Simulation summary

[vdW-DF-cx] rhombohedral LaIr3 (R-3m), at 4 GPa: density of electronic states g(E) within roughly 0.4 eV on either side of the Fermi level = 0.896 states/eV per atom